## InAl5SbAs5 in Pmm2
DFT-r2SCAN results
density: 4.177 g/cm³
mean distance to the nearest neighbour: 2.500 Å
lattice constant a: 4.113 Å
lattice constant b: 4.126 Å
lattice constant c: 17.48 Å
mean distance from the Sb site to its 4 nearest neighbours: 2.683 Å